| Compound | System | Theory | Remark | Mixing enthalpy ΔH_mix with respect to SrFI and BaFI in the same 2D structure [meV/atom] |
|---|---|---|---|---|
| Ba3SrF4I4 | sheet | MACE-MPA-0 (machine-learned potential) | doubtful: the cell and its end members may not have kept one structure | 6.844 |